DFT results

We ran r2SCAN with semicore states on a Zn atom (bonded to 4 O at 1.95 to 2.07 Å) in amorphous InGaZnO_x (In/Ga/Zn molar ratio 1/1/4) (defect-free, quenched sample 4) (remark: such values missed their lab check; a learned potential made the glass; the sign means little, as η is near 1) and found that its ⁶⁷Zn NQCC (C_Q) is -16.7 MHz.
We ran r2SCAN+rVV10 on a C atom (in C2H5; bonded to 2 H and C, and to Ir of the surface) of reacted ZnEt2 (split into C2H5Zn (on Ir) and C2H5 (on Ir)) on Ir(111) with one fcc-bound O atom per four top-layer Ir atoms (2×2 periodicity) (coverage 0.98 per nm²) (remark: other products may be lower) and found that its bonded C–H distance is 1.09 Å, its C–C bond length is 1.51 Å, its adsorbate–surface C–Ir bond length is 2.13 Å and its vertical position with respect to the top non-H surface atom prior to adsorption is 1.0 Å.
When a F(O) center in α-alumina (charge -1, F relaxed off the site, like an interstitial beside a vacancy, no free-carrier scattering, averaged over directions) is calculated with PBEsol (partly with r2SCAN force constants) + T-matrix and Boltzmann transport (remark: the same calculation in r2SCAN missed its lab check on dopants that give free carriers; the defect's scattering is probably a little low), the concentration of defects at which the phonon thermal conductivity at 300 K falls by 10% is 1.8e+19 per cm³ and the concentration of defects at which the phonon thermal conductivity at 300 K falls by 50% is 2.5e+20 per cm³.
When migration of the F atom deeper into TaSi2 at its Si-terminated (10-12) surface (1.0 F atoms/nm², from its most stable site on the surface to that up to 2.15 Å deep) is calculated with rev-vdW-DF2 (remark: not checked against measurements), the overall activation barrier Ea (not ZPE-corrected) is 3.29 eV, the shift in activation energy due to zero-point vibrations is 0 eV and the frequency factor at 300 °C is 1e+12 s⁻¹.